DFT results

formula & case & theory & remark & ¹⁷O C_Q [MHz] \\
\hline
reduced-density amorphous InGaZnO$_{4}$ (ρ = 4.75 g cm⁻³) & O atom (bonded to 3 In; 3.34 Å from the defect) at an O vacancy holding one H (charge +1; as H on metal; the missing O was bonded to 2 In, 1 Ga and 1 Zn; nearest metals Ga at 2.0 Å, In at 2.0 Å, In at 2.5 Å, Zn at 2.8 Å and Zn at 3.5 Å) & HSE06 on r2SCAN geometries & such values missed their lab check; a learned potential made the glass & 6.14 \\